Simulation summary

We ran PBEsol on HSE06 geometries on a complex of substitutional Ga on the Hf site and substitutional La on the Hf site in ordered Hf0.5Zr0.5O2 (Pc) (polar orthorhombic phase, Hf and Zr in alternate (001) planes, charge -1, spin 1/2, about C1 symmetry, nucleus: O with 1 O at 2.09 Å, 1 Hf at 2.13 Å and 2 Zr at 2.15 to 2.24 Å, with the most spin) (remark: this charge is never the stable one) and found that its Fermi contact hyperfine coupling a_iso of ¹⁷O is -56.7 MHz, its anisotropic ¹⁷O hyperfine coupling constant b (A∥ = a + 2b) is -70.9 MHz, its ¹⁷O nuclear quadrupole coupling e²Qq/h is -6.93 MHz and its Voronoi spin population of the atom is 0.454 electrons.
We ran DD-PBE0 on HSE06 geometries on a complex of substitutional La on the Hf site and substitutional Sc on the Hf site in monoclinic HfO2 (charge -1, spin 1/2, about C1 symmetry, nucleus: O with 1 Sc at 2.04 Å, 1 Hf at 2.07 Å, 1 O at 2.11 Å and 1 La at 2.35 Å, with the most spin) (remark: this charge is never the stable one) and found that its Fermi contact hyperfine coupling a_iso of ¹⁷O is -57.4 MHz, its anisotropic ¹⁷O hyperfine coupling constant b (A∥ = a + 2b) is -79.8 MHz, its ¹⁷O nuclear quadrupole coupling e²Qq/h is -8.20 MHz and its Voronoi spin population of the atom is 0.487 electrons.
We ran DD-PBE0 on HSE06 geometries on a complex of substitutional Sn on the Ga site and a native O interstitial in beta-Ga2O3 (charge 0, spin 1/2, on the Ga site with 6 O at a mean 2.00 Å, about C1 symmetry, nucleus: O with 2 Ga at 2.01 to 2.22 Å, 2 O at 2.11 to 2.15 Å and 1 Sn at 2.20 Å, part of the defect and with the most spin) (remark: this charge is never the stable one) and found that its Fermi contact hyperfine coupling a_iso of ¹⁷O is -34.8 MHz, its anisotropic ¹⁷O hyperfine coupling constant b (A∥ = a + 2b) is -111 MHz, its ¹⁷O nuclear quadrupole coupling e²Qq/h is -9.81 MHz and its Voronoi spin population of the atom is 0.661 electrons.
We ran r²SCAN on HSE06 geometries on Al on Si's site next to interstitial K in alpha-quartz SiO2 (P3221) (charge +1, spin 1/2, about C1 symmetry, nucleus: O with 2 Si at 1.61 to 1.62 Å, 2.56 Å from the atom with the most spin) (remark: HSE06, which gave the structure, may spread the hole too far; in a test radical the isotropic part was over 25% off the all-electron value) and found that its Fermi contact hyperfine coupling a_iso of ¹⁷O is -15.1 MHz and its anisotropic ¹⁷O hyperfine coupling constant b (A∥ = a + 2b) is -12.4 MHz.
We ran PBEsol on HSE06 geometries on W on Zr's site in monoclinic ZrO2 (P21/c) (charge 0, spin 1, about C1 symmetry, nucleus: O with 1 W at 2.02 Å and 2 Zr at 2.07 to 2.18 Å, 2.02 Å from the atom with the most spin) and found that its Fermi contact hyperfine coupling a_iso of ¹⁷O is 0.67 MHz, its anisotropic ¹⁷O hyperfine coupling constant b (A∥ = a + 2b) is -1.97 MHz, its ¹⁷O nuclear quadrupole coupling e²Qq/h is -1.97 MHz and its Voronoi spin population of the atom is 0.058 electrons.
We ran PBEsol on HSE06 geometries on a complex of substitutional Ca on the Al site and a Cu interstitial in corundum (Al2O3) (charge +2, spin 1, about C1 symmetry, nucleus: O with 4 Al at 1.90 to 2.14 Å and 1 Cu at 1.92 Å, 1.92 Å from the atom with the most spin) and found that its Fermi contact hyperfine coupling a_iso of ¹⁷O is -15.3 MHz, its anisotropic ¹⁷O hyperfine coupling constant b (A∥ = a + 2b) is -14.0 MHz, its ¹⁷O nuclear quadrupole coupling e²Qq/h is -3.08 MHz and its Voronoi spin population of the atom is 0.157 electrons.
We ran r²SCAN on HSE06 geometries on substitutional Os on the Ti site in rutile TiO2 (charge +2, spin 1, about C2h symmetry, nucleus: O with 1 Os at 1.90 Å and 2 Ti at 2.07 Å, 1.9 Å from the atom with the most spin, mean of 2 alike) (remark: in a test radical the isotropic part was over 25% off the all-electron value) and found that its Fermi contact hyperfine coupling a_iso of ¹⁷O is -2.97 MHz and its anisotropic ¹⁷O hyperfine coupling constant b (A∥ = a + 2b) is -5.44 MHz.
We ran DD-PBE0 on HSE06 geometries on a complex of substitutional Ga on the Mg site and substitutional Ti on the Mg site in MgO (Fm-3m) (charge 0, spin 1/2, about C2v symmetry, nucleus: O with 1 Ga at 2.08 Å and 5 Mg at 2.12 to 2.15 Å, 4.35 Å from the atom with the most spin, mean of 2 alike) (remark: this charge is never the stable one) and found that its Fermi contact hyperfine coupling a_iso of ¹⁷O is 18.4 MHz, its anisotropic ¹⁷O hyperfine coupling constant b (A∥ = a + 2b) is 2.01 MHz, its ¹⁷O nuclear quadrupole coupling e²Qq/h is -1.91 MHz and its Voronoi spin population of the atom is -0.014 electrons.